First-principles data

Formula & Space group & System & Functional & Energy of substitution [eV] \\
\hline
trigonal ordered Sn0.2Si0.8C & P3m1 & substitutional N impurity at the C site (N_C) (site 1 of 5), 1-in-20 replacement & SevenNet-l3i5 (machine-learned potential) & -0.78 \\